First-principles data

Compound	System	Functional	Remark	Result
supported W_6 cluster on surface-fluorinated α-Al2O3(0001) carrying 15.3 bridge-bonded F atoms/nm²	lowest form found, unreacted with the surface	DFT-PBEsol	the same calculation in r2SCAN+rVV10 missed its lab check; rests on an intact structure that is metastable against reacting with the surface	Eb/n relative to isolated adatoms (positive = attractive) 5.20 eV; reaction energy for cluster(N) → cluster(N−1) + isolated adatom, all adsorbed 6.80 eV; energy per atom relative to the bulk metal 3.93 eV; cohesive energy per atom of the adsorbed cluster, including its bonding to the surface, vs. free atoms (positive = bound) 5.21 eV; E_frag (4 + 2 atoms, fragments adsorbed) 8.42 eV; E_frag (3 + 3 atoms, fragments adsorbed) 8.71 eV
Pt3 cluster on H-terminated Si(111) (one H per top Si atom)	lowest form found, including any reaction with the surface	rev-vdW-DF2	the same calculation in r2SCAN+rVV10 missed its lab check; it reacts with the surface, and a lower structure may well be missing	Eb/n relative to isolated adatoms (positive = attractive) 0.56 eV; energy per atom relative to the bulk metal 0.86 eV
Ir_5 cluster adsorbed on the α-cristobalite SiO2(101) surface at a coverage of 4.9 single silanols/nm²	lowest form found, unreacted with the surface	DFT-PBEsol	the same calculation in r2SCAN+rVV10 missed its lab check; may include a change of the surface itself; rests on an intact structure that is metastable against reacting with the surface; the flat form isn't level	Eb/n relative to isolated adatoms (positive = attractive) 2.60 eV; reaction energy for cluster(N) → cluster(N−1) + isolated adatom, all adsorbed 2.93 eV; energy per atom relative to the bulk metal 3.66 eV; cohesive energy per atom of the adsorbed cluster, including its bonding to the surface, vs. free atoms (positive = bound) 4.71 eV; E_frag (3 + 2 atoms, fragments adsorbed) 4.51 eV
Rh_4/TiN(100) (clean surface)	lowest form found, unreacted with the surface	r2SCAN+rVV10	this method missed its lab check	Eb/n relative to isolated adatoms (positive = attractive) 0.58 eV; reaction energy for cluster(N) → cluster(N−1) + isolated adatom, all adsorbed 0.86 eV; energy per atom relative to the bulk metal 1.44 eV; cohesive energy per atom of the adsorbed cluster, including its bonding to the surface, vs. free atoms (positive = bound) 4.35 eV; E_frag (2 + 2 atoms, fragments adsorbed) 1.00 eV